| Compound | System | Method | Remark | Monolayer thickness (from the uncoated surface's top atom to the molecules', not counting H) [Å] |
|---|---|---|---|---|
| α-Al2O3(0001) (hydroxylated, 15.3 μ-OH/nm²) | ordered monolayer of the silanetriol C12H12O3Si (O-H* + R-Si(OH)3 → O-Si(OH)2R* + H2O, R = biphenyl-4-yl), 3.41 molecules/nm², 2 per cell | rev-vdW-DF2 | this kind of calculation missed its lab check; the silanes aren't cross-linked | 9.0 |
| bare Mo(110) surface | ordered monolayer of the carboxylic acid C11H5F17O2 (R-COOH → RCOO* + ½ H2, R = 1H,1H,2H,2H-perfluorodecyl), 3.58 molecules/nm², 1 per cell | rev-vdW-DF2 | this kind of calculation missed its lab check; a carboxylate has bent over, and binds through its carbon too | 14.8 |
| bare (001) surface of the monoclinic polymorph of HfO2 | ordered monolayer of the alcohol C8H18O (R-OH → RO* + H*, R = octyl, H* on a surface anion), 2.53 molecules/nm², 2 per cell | rev-vdW-DF2 | this kind of calculation missed its lab check | 5.9 |
| bare Cu(111) surface | ordered monolayer of the phosphonic acid C12H27O3P (R-PO(OH)2 → RPO3* + H2, R = dodecyl), 3.64 molecules/nm², 1 per cell | rev-vdW-DF2 | this kind of calculation missed its lab check | 12.7 |